- monoclinic SiBr2Cl (#12), under an applied pressure of 2 GPa: rVV10 lowest optical phonon at the zone centre (negative if imaginary) 33.87 cm⁻¹
- rhombohedral TlNiF6 (#148): r2SCAN volume 12.9 Å³/atom
- rhombohedral SnReS4 (#160): rVV10 formation energy -0.24 eV/atom
- CdHgMn2Te4 (P3m1), on the lattice of CdHgZn2Te4: PBEsol (remark: without LO-TO splitting) highest zone-center phonon 201 cm-1
- FrTl2Cl3 (I4/mmm): r2SCAN mean electronic relative permittivity 3.272, long-wavelength refractive index (mean over directions) 1.809, birefringence (extraordinary less ordinary index) 0.022
- tetragonal TiV3NiZn (#139): r²SCAN+rVV10 formation energy -0.07 eV/atom
- triclinic CdAl2SeTe3 (#1): SG4 lowest optical phonon at the zone centre (negative if imaginary) 49.18 cm⁻¹
- orthorhombic ordered Mg0.5Cd0.5S0.25Te0.75 (#25): HSE06 calculated smallest direct gap 1.971 eV
- Sc2TiAlO (P4/mmm): PBEsol formation energy -1.44 eV/atom
- orthorhombic Ti2IrAl5 (#21): HSE06 density of states within about 0.2 eV of the Fermi level 0.369 states/eV per atom
- orthorhombic ordered Ta0.5Nb0.5Ni3 (#65): BEEF-vdW density of states within about 0.4 eV of the Fermi level 0.514 states/eV per atom
- orthorhombic Rb2AgSb (#63): rev-vdW-DF2 formation energy -0.40 eV/atom